DFT results

Ag impurity at the Σ5 (210)[001] symmetric tilt grain boundary in face-centered cubic Cu, substituting for Cu 1.1 Å from the boundary plane, one solute atom per 0.86 nm² by r²SCAN (remark: this method missed its lab check) -> ΔE_seg (bulk Cu substitutional reference, negative = exothermic segregation) -0.06 eV